First-principles data

[ZnI(H2O)5]⁺ in aqueous solution, octahedral, spin multiplicity 1 | ωB97M-V/SMD//B3LYP-D4 with no outer waters | Zn–I Wiberg bond index 0.28 | WBI_min(Zn–OH2) 0.09 | maximum zinc–water bond order (Wiberg) 0.10